DFT results

bare W(110), H2O adsorbed on a full inhibitor layer of diethyl sulfide (bound by Et2S → C2H5S* + C2H5*; 2.7 per nm²), 1.48 nm² cell by optB88-vdW//r2SCAN+rVV10 (remark: r2SCAN+rVV10 missed its lab check on layers' densities and losses; the reference surface relaxed to a lower form) -> ΔE_ads for the molecularly adsorbed state (negative = stable) -0.34 eV
methylated amorphous SiO2 (a model of SiOCH), with 2.8 Si-CH3 and 1.4 OH per nm², H2 adsorbed on a full inhibitor layer of butanoic acid (bound by nPrCOOH + OH* → C4H7O2* + H2O; 0.7 per nm²), 1.45 nm² cell by r2SCAN+rVV10 (remark: this method missed its lab check on layers' densities and losses; one patch of a glass that a learned potential made; the slab may have a lower form) -> ΔE_ads for the molecularly adsorbed state (negative = stable) -0.09 eV